DFT results

Gallium dissolved at low concentration in NbB3 (space group C2/c, No. 15) was studied in DFT-r2SCAN, where its enthalpy of solution of Ga substituting for Nb equals 1.84 eV, its enthalpy of solution of Ga substituting for Nb at the solubility limit equals 1.84 eV and its change in supercell volume on replacing one niobium atom with gallium equals -0.4 Å3.